Simulation summary

tetragonal ScNi2Ag (P4/mmm) | DFT-r2SCAN | Sc-3d N(E_F) per eV per Sc atom 0.10 | Ni-3d N(E_F) per eV per Ni atom 0.25 | Ag-4d N(E_F) per eV per Ag atom 0.017
trigonal Pd3Cu2Zn (P-3m1) | DFT-r2SCAN | Pd-4d N(E_F) per eV per Pd atom 0.12 | Cu-3d N(E_F) per eV per Cu atom 0.13 | Zn-3d N(E_F) per eV per Zn atom 0.005
tetragonal MoCr2Ni9 (P4/mmm) | DFT-r2SCAN | Mo-4d N(E_F) per eV per Mo atom 1.29 | Cr-3d N(E_F) per eV per Cr atom 1.23 | Ni-3d N(E_F) per eV per Ni atom 0.65
MgMnNi4 (F-43m) | DFT-r2SCAN | Mn-3d N(E_F) per eV per Mn atom 0.29 | Ni-3d N(E_F) per eV per Ni atom 0.82
In11Se16 (P-4m2) | r2SCAN+rVV10 | In-5s N(E_F) per eV per In atom 0.13 | In-5p N(E_F) per eV per In atom 0.060 | Se-4p N(E_F) per eV per Se atom 0.080
rhombohedral Sc3Ni8Ge (R3m) | DFT-r2SCAN | Sc-3d N(E_F) per eV per Sc atom 0.51 | Ni-3d N(E_F) per eV per Ni atom 0.68 | Ge-4s N(E_F) per eV per Ge atom 0.036 | Ge-4p N(E_F) per eV per Ge atom 0.53
rhombohedral Ti2CTe (R3m) | DFT-r2SCAN | Ti-3d N(E_F) per eV per Ti atom 0.39 | C-2p N(E_F) per eV per C atom 0.038 | Te-5s N(E_F) per eV per Te atom 0.008 | Te-5p N(E_F) per eV per Te atom 0.045
Ag2Zn3Ga8 (Cmmm) | DFT-r2SCAN | Ag-4d N(E_F) per eV per Ag atom 0.092 | Zn-3d N(E_F) per eV per Zn atom 0.014 | Ga-4s N(E_F) per eV per Ga atom 0.11 | Ga-4p N(E_F) per eV per Ga atom 0.34
monoclinic BaMgIn (C2/m) | DFT-r2SCAN | Ba-5d N(E_F) per eV per Ba atom 0.97 | In-5s N(E_F) per eV per In atom 0.037 | In-5p N(E_F) per eV per In atom 1.05
Tl4Sn5Sb8Se24 (C2/m) | r2SCAN+rVV10 | Tl-6s N(E_F) per eV per Tl atom 0.008 | Tl-6p N(E_F) per eV per Tl atom 0.014 | Sn-5s N(E_F) per eV per Sn atom 0.064 | Sn-5p N(E_F) per eV per Sn atom 0.009 | Sb-5s N(E_F) per eV per Sb atom 0.058 | Sb-5p N(E_F) per eV per Sb atom 0.012
monoclinic Fr6At2Br3 (C2/m) | r2SCAN+rVV10 | At-6p N(E_F) per eV per At atom 0.032 | Br-4p N(E_F) per eV per Br atom 0.018
orthorhombic TiV2Au (Ama2) | DFT-r2SCAN | Ti-3d N(E_F) per eV per Ti atom 0.63 | V-3d N(E_F) per eV per V atom 1.14 | Au-5d N(E_F) per eV per Au atom 0.12
orthorhombic Ti12MoSn3 (Pmmm) | DFT-r2SCAN | Ti-3d N(E_F) per eV per Ti atom 0.79 | Mo-4d N(E_F) per eV per Mo atom 0.46 | Sn-5s N(E_F) per eV per Sn atom 0.012 | Sn-5p N(E_F) per eV per Sn atom 0.15
orthorhombic MgIr2Ga3 (Cmmm) | DFT-r2SCAN | Ir-5d N(E_F) per eV per Ir atom 0.29 | Ga-4s N(E_F) per eV per Ga atom 0.020 | Ga-4p N(E_F) per eV per Ga atom 0.23
Pd5Ag2Bi2 (C2/m) | DFT-r2SCAN | Pd-4d N(E_F) per eV per Pd atom 0.46 | Ag-4d N(E_F) per eV per Ag atom 0.063 | Bi-6s N(E_F) per eV per Bi atom 0.11 | Bi-6p N(E_F) per eV per Bi atom 0.71
orthorhombic Cs2BiTe3 (Cmcm) | r2SCAN+rVV10 | Bi-6s N(E_F) per eV per Bi atom 0.012 | Bi-6p N(E_F) per eV per Bi atom 0.078 | Te-5s N(E_F) per eV per Te atom 0.004 | Te-5p N(E_F) per eV per Te atom 0.18